Q: What does hybrid DFT (HSE06) give for C6H4N3NaO3S (space group P21/c)?
A: The calculated electronic band gap of a single layer is 4.46 eV.

Task: estimate the hybrid DFT (HSE06) result for monoclinic Se$_{5}$Sn (space group C2/m, monoclinic).
Answer: calculated electronic band gap of a single layer 1.23 eV